Simulation summary

Task: estimate the r²SCAN+rVV10 result for a threefold-coordinated Ge with two O and one Ge neighbours and an unpaired dangling bond, near the GeO2/Ge(001) interface (model 2) (1.1 Å into the amorphous GeO2 from interface 1, total charge 0, reaction: Ge• + HF → Ge-F + H) (remark: one path at one site in one model; an end point may not be fully relaxed; the path dips below its start; not checked against measurements).
Answer: ΔE_IS vs. DB⁰ + HF(g) -0.41 eV

Q: What does DFT-PBEsol give for the O vacancy in β-gallium sesquioxide (4-fold coordinated O site, defect charge +2) (remark: a lower structure may have been missed; this charge state may not be the stable one)?
A: The distance from the vacancy to the nearest Ga atom is 2.22 Å, the vacancy–Ga distance (2nd to 3rd nearest Ga atoms) is 2.30 Å and the radial distance r from the vacancy to its 4th nearest gallium atom is 2.83 Å.

Q: What does optB88-vdW//r²SCAN+rVV10 give for the reaction MoO2Cl2 → MoO2Cl* + Cl* at a full inhibitor layer of butyl(dimethylamino)dimethylsilane (bound by SiMe2(nBu)(NMe2) → SiC8H20N* + ½ H2; 2.0 per nm²) on pristine Mo(110) (1.54 nm² surface unit cell) (remark: not checked against measurements; the inhibitors move aside, over an unknown barrier)?
A: The energy of the adsorbed products relative to the separated reactants is -3.88 eV.

Task: estimate the r²SCAN+rVV10 result for Sn on Se's site in free-standing monolayer 1T-SnSe2 (remark: depends on the cell's size; not checked against measurements).
Answer: formation energy when neutral (from α-Sn and solid Se) 1.36 eV, neutral-state formation energy at the Sn-rich chemical potential limit 0.80 eV and neutral-state formation energy at the Se-rich chemical potential limit 2.48 eV

Q: What does r²SCAN+rVV10 give for ethanol adsorbed on hydroxylated m-ZrO2(-111), bridging OH coverage 4.5 nm⁻² (1.33 nm² surface unit cell) (remark: includes a rearrangement of the surface)?
A: The shortest O–Zr distance between the molecule and the surface (O in the molecule, Zr in the surface) is 2.24 Å, the shortest H–O distance between the molecule and the surface (H in the molecule, O in the surface) is 1.48 Å, the percentage elongation of the most stretched O-H bond of the adsorbate is 9 % and the sum of the Bader net atomic charges over the adsorbed molecule is 0.00 e.

Task: estimate the optB88-vdW//rev-vdW-DF2 result for RuO2* → RuO* + O* on Ru(0001) already carrying 3.9 × 10¹⁴ CO/cm² (1.02 nm² surface supercell) (remark: the same calculation in rev-vdW-DF2 missed its lab check on clean surfaces' barriers).
Answer: forward activation barrier from the adsorbed reactant 0.50 eV and reverse activation barrier from the separately adsorbed products 0.96 eV

Task: estimate the PBEsol with spin-orbit coupling result for a two-dimensional NbOBr2 monolayer with the NbOI2-type lattice (subjected to +1% biaxial strain, after structural optimization of a polar input geometry) (remark: not checked against measurements).
Answer: calculated band gap 0.84 eV

Q: What does DFT-PBEsol give for Al_Mo in Mo(110)/a-SiO2/Mo(110) (O excess of 1.8 nm⁻²) (interface 1, electrode-side interfacial plane, coordination 6 Mo + 2 O, 8.9×10^13 cm^-2) (remark: one site in one model; includes a wider rearrangement of the stack; only its sign was checked against measurements)?
A: The ΔΦ_e, positive for increasing effective work function is -0.01 eV.